First-principles data

Compound, Space group, Functional, Formation energy from the elements [eV/atom]
HfPt2S6, C2/m, r2SCAN+rVV10, -0.92